Calculated properties

Compound	Space group	Case	Method	Remark	Result	experiment
Sr2HfSnO6	#123	at the lattice parameters of Sr2TiSnO6	DFT (PBE)	-	calculated direct band gap 3.538 eV	-
WMo	R3	-0.5% uniaxial strain along [1-100]	DFT (PBE)	-	V/N 16.2 Å³/atom	-
AlMoRhCo	#47	at p = 7.5 GPa	DFT (PBE)	-	unit-cell parameter a 3.614 Å; b-axis length 3.603 Å; unit-cell parameter c 4.049 Å; D_calc 8.967 g/cc; avg. NN distance rNN 2.552 Å; average Al-site bond length (12 nearest neighbors) 2.659 Å	-
MnFe2Ni9	#65	biaxially strained by +1.6% in the (001) plane, cell otherwise fixed	MEAM (force field)	-	E_strained − E_unstrained 6.907 meV per atom; average in-plane stress (σxx + σyy)/2 (tensile > 0) 5.907 GPa	-
WMo2N3	#187	-1% [0001] uniaxial strain	DFT (PBEsol)	-	unit-cell parameter a 2.834 Å; unit-cell parameter c 16.87 Å; D_calc 11.82 g/cc; avg. NN distance rNN 2.151 Å; shortest Mo–X distance (X in the first shell) 2.145 Å; maximum first-shell bond length around molybdenum 2.171 Å	-
NaLiSi2	Imm2	-	MACE-MPA-0 (machine-learned potential)	doubtful: it relaxed to a cell whose proportions differ from the given one's by over 8%; without LO-TO splitting	ω_max(Γ) 525 cm⁻¹	-
FeCo2NiB2	#8	+2.4% shear, axes [010] and [100]	DFT (PBEsol)	-	near-Fermi-level density of states (DOS, window half-width ≈ 0.2 eV) 1.044 states/eV per atom; spin polarization near the Fermi level -45.37 %; highest spin magnetic moment among all atomic sites 1.805 μ_B; E_strained − E_unstrained 1.685 meV per atom; τ_shear 2.671 GPa	-
ZrCd3	#221	-	PET-MAD-S 1.6 (machine-learned potential)	-	E_f -0.14 eV atom⁻¹	-
Al4P3Bi	Amm2	-	DFT (PBE)	-	E_f -0.35 eV atom⁻¹	-
MnSi2	I4/mcm	-	SevenNet-l3i5 (machine-learned potential)	-	bulk modulus B0 160 GPa	-
Rb2AgTaS4	#70	at the lattice parameters of Cs2AgTaS4	DFT (PBE)	-	calculated band-gap energy 2.50 eV	-
NaLiMn2O4	Pmm2	-	DFT (PBEsol)	-	highest spin magnetic moment among all atomic sites 3.600 μ_B	-
In2TeS	#8	-	PET-MAD-S 1.6 (machine-learned potential)	-	V/N 29.1 Å³/atom	-
B2 iron rhodium	#221	-	DFT (PBEsol)	-	unit-cell parameter a 2.975 Å; D_calc 10.01 g/cc; avg. NN distance rNN 2.576 Å	a = 2.997 Å (CsCl, ferromagnetic phase, above about 350 K)
WSe3	P4/ncc	-	DFT (PBE)	-	E_f -0.04 eV atom⁻¹	-
In3P2As	#156	-	SevenNet-l3i5 (machine-learned potential)	-	single-crystal elastic constant C44 26.61 GPa; VRH Poisson's ratio 0.275; theoretical Vickers hardness (Hv, empirical model) 4.408 GPa; polycrystalline longitudinal elastic wave velocity vl 4.401 km/s; vt (polycrystal) 2.453 km/s; Debye temperature (elastic) 269.5 K	-